DFT results

Calculations on V3W2Si3 (Ibam) with r2SCAN yield a reflectivity at 450 nm of 51 %, a reflectivity at 550 nm of 55 %, a reflectivity at 633 nm of 57 % and a reflectivity at 650 nm of 57 %.

Calculations on Cs2LaPrSe4 (P2/m) with r2SCAN+rVV10 yield a n(Cs 5p) per atom summed over filled states of 6.0, a band center ε_5p − E_VBM of occupied Cs states of -7.91 eV, a n(La 5d) per atom summed over filled states of 1.7, a n(La 4f) per atom summed over filled states of 0.2, a band center ε_4f − E_VBM of occupied La states of -0.63 eV and a n(Pr 5d) per atom summed over filled states of 1.8.

Calculations on Co₅Pd (C2/m) with r2SCAN yield a ΔEf of 0.05 eV atom⁻¹.

With r2SCAN+rVV10, we obtain for Cs₂P₃ (Fddd) a n(Cs 5p) per atom summed over filled states of 6.0, a band center ε_5p − E_VBM of occupied Cs states of -9.23 eV, a n(P 3p) per atom summed over filled states of 3.8 and a band center ε_3p − E_VBM of occupied P states of -3.14 eV.

Calculations on Y₂O₂(CO₃) (Ama2) with r2SCAN yield a K0 of 139 GPa.

Calculations on NiCu₂Al₂ (C2/c) with r2SCAN yield a colour parameter L* of 74, a CIELAB a* (+ red, − green) of -2, a CIE 1976 b* coordinate of -4 and a CIELAB chroma C* of 5.

With r2SCAN, we obtain for ZrNbCu₂Sn₄ (P4mm) a D(EF) with spin-orbit interaction of 0.24 per eV per atom.

With r2SCAN, we obtain for Ti₄CuGa₃ (P4/mmm) a calculated bandgap of 0.00 eV.

Calculations on RbPuGeSe₃ (P2₁/m) with r2SCAN+rVV10 yield an absolute value of eQV_zz/h at the germanium nucleus of 39.4 MHz and a highest ν_NQR(Ge) of 6.52 MHz.

With r2SCAN+rVV10, we obtain for Na₆MgBr₆Cl₂ (Fm3̄m) a calculated lowest direct bandgap of 5.23 eV.

Calculations on CaCoAgP (P4/nmm) with r2SCAN yield a Fermi-level DOS projected onto Ca 3d orbitals (per eV per Ca atom) of 0.37, a Fermi-level DOS projected onto Co 3d orbitals (per eV per Co atom) of 0.78, a Fermi-level DOS projected onto Ag 4d orbitals (per eV per Ag atom) of 0.029 and a Fermi-level DOS projected onto P 3p orbitals (per eV per P atom) of 0.34.

Calculations on Fe5GaAl2 (I4/mmm) with r2SCAN yield an electric field gradient Vzz at Ga of -3.27 ×10²¹ V/m², an electric field gradient asymmetry η at the gallium nucleus of 0.00, an absolute value of eQV_zz/h at the gallium nucleus of 13.5 MHz, a highest ν_NQR(Ga) of 6.76 MHz, an electric field gradient Vzz at Al of -0.84 ×10²¹ V/m² and an electric field gradient asymmetry η at the aluminum nucleus of 0.21.

Calculations on NaAcSiSe₄ (P2₁/m) with r2SCAN+rVV10 yield a mean atoms-in-molecules (AIM) basin volume for Na of 10.8 Å3, a mean atoms-in-molecules (AIM) basin volume for Ac of 25.2 Å3, a mean atoms-in-molecules (AIM) basin volume for Si of 7.9 Å3 and a mean atoms-in-molecules (AIM) basin volume for Se of 37.4 Å3.

With r2SCAN+U, we obtain for RbFe₃(SeO₄)₂(OH)₆ (R3̄m) a modulus of rigidity (G) of 36.3 GPa, a Young's modulus of 87.6 GPa, a ν of 0.21, a theoretical density of 3.71 g/cm^3, an inverse volume compressibility of 43.3 GPa and an AU of 0.84.

With r2SCAN, we obtain for SrIr₄Ge₆ (I4̄2m) a ρλ along the worst axis of 206 ×10⁻¹⁶ Ω m².

Calculations on Y₅NS₅ (C2/m) with r2SCAN yield a volume-normalized absorption cross section of a small nanosphere in water (400–700 nm) of 7.5 μm²/μm³ and a volume-normalized absorption cross section of a small nanosphere in water (700–1350 nm) of 28 μm²/μm³.